Calculated properties

V2Ga3 in P4/m by r2SCAN meta-GGA => formation energy -0.20 eV/atom
Mg3CdS4 in Pmn21 by HSEsol => formation energy -1.37 eV/atom